Ba2Al2Se5 (C2/c, monoclinic) by DFT-r2SCAN → theoretical density 4.31 g cm⁻³, energy above the lowest-energy combination of other phases 32 meV atom⁻¹, atomisation energy per atom 4.35 eV/atom